r2SCAN-D4/SMD//B3LYP-D4 run on Si–Ge bond cleavage in SiH2(OH)-Ge(GeH3)3 (a cluster model of SiGe) by F⁻ in aqueous solution, associative pathway, 3 additional explicit waters, etchant concentration 1 mol/L (remark: this method missed its lab check; ωB97M-V's barriers for Ge and SiGe are far above those from measured etch rates) finished: activation free energy at 25 °C (largest rise from the reactants or any earlier minimum) = 45.1 kJ mol⁻¹, log10 of the per-bond transition state theory rate in s⁻¹ at 25 °C in 1 M etchant = 4.9